DFT results

TaNbCo3Cu (R3m, #160), +3% biaxial strain in the (0001) plane, other dimensions held | r2SCAN | near-Fermi-level density of states (DOS, window half-width ≈ 0.2 eV): 1.052 states/eV per atom | E_strained − E_unstrained: 36.95 meV per atom | direction-averaged in-plane stress σip (positive for tension): 14.52 GPa
HfZrSe2Te2 (P-3m1, #164), -0.5% biaxial strain in the (0001) plane | HSE06+D3(BJ) | calculated E_gap: 0.00 eV
CaAuCu (Imm2, #44) | HSE03 (remark: without LO-TO splitting) | highest-frequency Γ mode without LO–TO splitting: 200 cm^-1
Ba2CaTaO6 (C2/m, #12) | r2SCAN | average volume per atom: 15.4 Å³/atom
In3BP4 (P-4m2, #115) | PET-OMAD-S (machine-learned potential) | bulk elastic modulus: 78 GPa
Hf2Ge (I4/mcm, #140) | r2SCAN | near-Fermi-level density of states (DOS, window half-width ≈ 0.2 eV): 0.367 states/eV per atom | Drude plasma energy ħω_p averaged over directions: 3.838 eV | free-carrier plasma energy in the ab plane: 2.926 eV | Drude plasma frequency for light polarized along c: 5.201 eV | bulk resistivity × MFP, directional mean: 18.19 10⁻¹⁶ Ω m² | basal-plane ρλ: 28.29 10⁻¹⁶ Ω m²
Cu2SiTeS2 (Cc, #9) | r2SCAN | mean interatomic distance between sulfur and its 4 nearest neighbouring atoms: 2.277 Å | mean interatomic distance between tellurium and its 4 nearest neighbouring atoms: 2.531 Å
Ba2TlNbO6 (I4/m, #87) | SevenNet-0 (machine-learned potential) (remark: without LO-TO splitting) | highest-frequency Γ mode without LO–TO splitting: 702 cm^-1
HfTiHg (P4/nmm), on the lattice of HfTiAg | optB88-vdW | calculated E_gap: 0.00 eV
MgPt5As (P4/mmm) | vdW-DF-C09 | formation energy: -0.40 eV per atom
Zr2FeRh (P4/mmm) | PBEsol+SOC | calculated E_gap: 0.00 eV
Hf2Zr2S3Se5 (P3m1, #156) | rVV10 | lowest zone-center optical phonon frequency (negative if imaginary): 15.63 cm^-1
Ca4O4BrCl3 (Cm) | MACE-MPA-0+D3(BJ) (machine-learned potential) | shear modulus (VRH average): 14.51 GPa | VRH-averaged elastic modulus E: 36.65 GPa | highest Γ-point phonon frequency of the simulation cell: 946.1 cm^-1 | mixing energy relative to CaOCl and CaOBr in the C2/m structure: 1.698 meV per atom | νH: 0.263
Ti2SnAsTe2 (P-4m2, #115) | r2SCAN+D3(BJ) | formation energy: -0.58 eV per atom
PtPd (I41/amd, #141) | PBEsol | basal-plane ρλ: 4.252 10⁻¹⁶ Ω m² | out-of-plane (c-axis) ρλ product: 4.975 10⁻¹⁶ Ω m²
SiTe (F-43m, #216) | HSE06 | calculated E_gap: 0.00 eV [experiment: SiTe (amorphous): optical gap = 1.24 eV (mobility edge to mobility edge transition, pump-probe reflectivity)]